crystal & space group & system & theory & calculated band gap [eV] \\
\hline
MgPd3Ag2 & P-3m1, No. 164 & - & rSCAN & 0.00 \\
Cu2ZnSiSTe3 & Cm, No. 8 & - & PBEsol+D3(BJ) & 0.33 \\
TaZnAl2 & P4/mmm, No. 123 & - & HSE & 0.00 \\
InB2AsSb2 & P3m1, No. 156 & - & HSE & 0.00 \\
thortveitite (scandium disilicate) & C2/m, No. 12 & +0.5% strain applied along the [001] axis & HSE & 6.38 \\
SrCaMgPSb & Cmc2_1, No. 36 & keeping the SrCaMgAsSb lattice & rMGGAC & 1.58 \\
Ba2ZrTiN4 & P4mm, No. 99 & under biaxial strain of +1.2% in the (001) plane & DD-RSH-CAM & 2.38 \\
Ga2Al3As2Sb3 & R3m, No. 160 & at p = 1.5 GPa & r2SCAN-L & 0.74 \\
KSbS & P21/m & - & HSE & 1.05 \\
Rb2SeCl6 & Fm-3m, No. 225 & - & DFT-LDA & 2.58 \\
platinum monoboride & Cmcm, No. 63 & keeping the NiB lattice & HISS & 0.00 \\
Pb2IrRhN2 & Pmmm, No. 47 & - & DFT-LDA & 0.00 \\